First-principles data

[rev-vdW-DF2] cluster of 2 In atoms on a single layer of 1T-PtSe2, lowest total energy among the structures sampled, no cluster-surface reaction (remark: the same calculation in r2SCAN+rVV10 missed its lab check): cluster binding energy per atom vs. separated adatoms on the surface (positive = bound) = -0.02 eV, binding energy of one atom to the rest of the adsorbed cluster, relative to an isolated adatom (positive if bound) = -0.03 eV, mean adsorption energy per atom relative to free atoms (positive = exothermic) = 1.80 eV
[r2SCAN+rVV10] 5-atom Rh cluster on θ-TaN(0001) terminated by one monolayer of NH in the next N positions, lowest total energy among the structures sampled, no cluster-surface reaction (remark: this method missed its lab check; the intact adatom is only metastable; rests on an intact structure that is metastable against reacting with the surface; the program warned about an electronic state; the slab's magnetism may be an artefact; an idealized termination): cluster binding energy per atom vs. separated adatoms on the surface (positive = bound) = 1.41 eV